When K3Cu3Ta2S8 (space group C2/c) is calculated with r2SCAN+rVV10, the electron effective mass is 3.90 mₑ. We ran hybrid DFT (HSE06) on PbVWO6 (space group C2) and found that its calculated smallest direct band-gap energy E_g,dir is 2.52 eV and its calculated E_g^SOC is 2.31 eV.